First-principles data

## Sr2CdH6 (space group No. 225)
DFT-PBEsol results
remark: doubtful
mean electronic relative permittivity: 6.188
long-wavelength refractive index (mean over directions): 2.488

## Na2HfWO6 (space group No. 148)
DFT-r2SCAN results
mean electronic relative permittivity: 4.730
long-wavelength refractive index (mean over directions): 2.175
birefringence (extraordinary less ordinary index): 0.019

## FrGaO2 (space group No. 122)
SG4 results
mean electronic relative permittivity: 3.836
long-wavelength refractive index (mean over directions): 1.958
birefringence (extraordinary less ordinary index): -0.010

## CsRbMg3SiAs4 (space group No. 3)
DFT-PBEsol results
remark: doubtful
mean electronic relative permittivity: 7.537
long-wavelength refractive index (mean over directions): 2.745

## Ba3SrH6Br2 (space group Cm)
DFT-PBEsol results
mean electronic relative permittivity: 4.566
long-wavelength refractive index (mean over directions): 2.137

## chalcopyrite CuAlSe2 (space group I-42d), +2% biaxial strain in the (100) plane
DFT-PBEsol results
remark: doubtful
mean electronic relative permittivity: 8.487
long-wavelength refractive index (mean over directions): 2.913
experiment: unstrained CuAlSe2 (chalcopyrite, I-42d): electronic permittivity = 6.3 (from refractive index squared), refractive index = 2.6

## Cs2SCl4Br2 (space group No. 139)
DFT-PBEsol results
mean electronic relative permittivity: 3.929
long-wavelength refractive index (mean over directions): 1.982
birefringence (extraordinary less ordinary index): 0.123

## HfGeO4 (space group No. 119)
AM05 results
mean electronic relative permittivity: 4.153
long-wavelength refractive index (mean over directions): 2.038
birefringence (extraordinary less ordinary index): 0.015

## AgAl2AsSe2 (space group No. 119)
DFT-PBEsol results
remark: doubtful
mean electronic relative permittivity: 8.087
long-wavelength refractive index (mean over directions): 2.844

## LuCdPO (space group No. 166)
r2SCAN+D3(BJ)-ATM results
remark: doubtful
mean electronic relative permittivity: 7.879
long-wavelength refractive index (mean over directions): 2.807

## CsInW2O8 (space group No. 164), (10-10) biaxial strain, ε = -1%
GAM results
mean electronic relative permittivity: 2.771
long-wavelength refractive index (mean over directions): 1.665

## SnHfSiGeO7 (space group No. 1), -3.6% uniaxial deformation along [001]
AK13 results
mean electronic relative permittivity: 3.724
long-wavelength refractive index (mean over directions): 1.930

## Rb4OSe (space group No. 123)
DFT-PBEsol results
remark: doubtful
mean electronic relative permittivity: 3.571
long-wavelength refractive index (mean over directions): 1.890

## scheelite-type YVO4
DFT-PBEsol results
mean electronic relative permittivity: 5.101
long-wavelength refractive index (mean over directions): 2.259
birefringence (extraordinary less ordinary index): -0.101
experiment: YVO4 (I41/amd): refractive index = 1.97 (at 800 nm), size of the birefringence = 0.2225 (single crystal, at 633 nm, 298 K)

## ramsdellite TiO2 (space group Pnma), +2.4% biaxial strain in the (100) plane, other dimensions held
r2SCAN+D3(BJ) results
mean electronic relative permittivity: 5.666
long-wavelength refractive index (mean over directions): 2.380
experiment: unstrained TiO2 (phase not stated): refractive index = 2.7 (in the visible); unstrained TiO2 (rutile, P42/mnm): electronic permittivity = 7.3 (square of refractive index)

## Cs2Bi2O5 (space group No. 1)
DFT-PBEsol results
mean electronic relative permittivity: 4.379
long-wavelength refractive index (mean over directions): 2.093

## K2CdThTe3S (space group No. 6)
DFT-r2SCAN results
mean electronic relative permittivity: 5.377
long-wavelength refractive index (mean over directions): 2.319

## RbAgZnS2 (space group No. 15)
DFT-PBEsol results
remark: doubtful
mean electronic relative permittivity: 6.091
long-wavelength refractive index (mean over directions): 2.468

## MgZnTl2F6 (space group No. 225)
N12 results
mean electronic relative permittivity: 3.080
long-wavelength refractive index (mean over directions): 1.755
birefringence (extraordinary less ordinary index): 0.000

## CsRbTlInO4 (space group No. 10)
DFT (LDA) results
mean electronic relative permittivity: 4.883
long-wavelength refractive index (mean over directions): 2.210

## NaCaLuH6 (space group No. 174), (0001) biaxial strain, ε = -0.5%
AK13 results
mean electronic relative permittivity: 3.370
long-wavelength refractive index (mean over directions): 1.836
birefringence (extraordinary less ordinary index): 0.067

## SrCa3Cd2O6 (space group C2)
DFT-PBEsol results
mean electronic relative permittivity: 4.568
long-wavelength refractive index (mean over directions): 2.137

## Sr2Mg3O5 (space group Immm), -0.8% uniaxial strain along [001]
r2SCAN+D3(BJ)-ATM results
mean electronic relative permittivity: 3.429
long-wavelength refractive index (mean over directions): 1.852

## CaHN (space group No. 107)
PBEsol+D3(BJ) results
mean electronic relative permittivity: 4.648
long-wavelength refractive index (mean over directions): 2.156
birefringence (extraordinary less ordinary index): -0.059